DFT results

transition-state theory on rev-vdW-DF2//r2SCAN+rVV10 (no better than guessing on published processes) gives the initial uptake of tetrakis(ethylmethylamido)hafnium with no inhibitor on bare (001)-oriented C54 TiSi2 compared to amorphous SiO2 having 4.1 OH sites per square nanometer (precursor gas at 10 Pa) (remark: this method missed its lab check on sticking probabilities; first steps on ideal surfaces, not a film's selectivity; one patch of a glass that a learned potential made; the slab has a lower form; this approach missed its lab check on selectivity; uptake on SiO2 may be too high; uptake on TiSi2(001) may be too high) a decimal log of the ratio of uptake rates on TiSi2(001) and on SiO2 at 150 °C of 0.0, a decimal log of the ratio of uptake rates on TiSi2(001) and on SiO2 at 250 °C of 0.0 and a decimal log of the ratio of uptake rates on TiSi2(001) and on SiO2 at 350 °C of 0.0.